Calculated properties

When P21/c-phase HfO2 doped with calcium (3.12% of cations), with oxygen vacancies on 1.56% of oxygen sites for charge compensation and on another 3.12% without compensation (stress-free, Hf31CaO61 SQS supercell, one configuration) is calculated with DFT-PBEsol (remark: not checked against measurements; a structure wasn't relaxed in its final electronic state; sensitive to the k-mesh or electronic state), the total energy relative to the ferroelectric orthorhombic phase (Pca21) is -46.9 meV per formula unit.

We ran DFT-r2SCAN on monoclinic (P21/c) Hf0.5Zr0.5O2 with C on 1.56% of the anion sites and compensating vacancies on 1.56% of the O sites (stress-free, one quasi-random Hf16Zr16CO62 cell) (remark: not checked against measurements) and found that its total energy relative to the ferroelectric orthorhombic phase (Pca21) is -66.2 meV per formula unit.

When antipolar orthorhombic (Pbca) Hf0.5Zr0.5O2 with Se on 3.12% of the anion sites (stress-free, Hf16Zr16O62Se2 SQS supercell, one configuration) is calculated with DFT-r2SCAN (remark: not checked against measurements), the total energy relative to the ferroelectric orthorhombic phase (Pca21) is -16.7 meV per formula unit.

We ran r²SCAN+rVV10 on HfO2 in the tetragonal P42/nmc structure with 3.12% N and 3.12% F on the anion sublattice (no external stress, supercell composition Hf32O60N2F2) (remark: this method missed its lab check; the tetragonal cell is distorted, and is tetragonal only on average) and found that its total energy relative to the ferroelectric orthorhombic phase (Pca21) is 67.1 meV per formula unit.